Computed values

Within a mean-field microkinetic model on RPBE//rev-vdW-DF2 (worse than guessing on published processes), three-reactant thermal ALD of ruthenium on the Ru(0001) facet, with a Ru(CH2CHCHCH2)(CO)3 dose, then a NH3 dose, then a H2 dose (doses: 10 Pa for 2 s then 100 Pa for 10 s then 100 Pa for 10 s, with 5 s purges) (remark: this model missed its lab check; the precursor already loosens a ligand as it lands; the model has no sink for the precursor's carbon, so any that stays limits growth; no growth of Ru, with solid C favoured; that may be false, as this functional puts deposition too far uphill; not yet steady) is found to have a net Ru atom uptake per ALD cycle at 200 °C of 0.00 atoms/nm².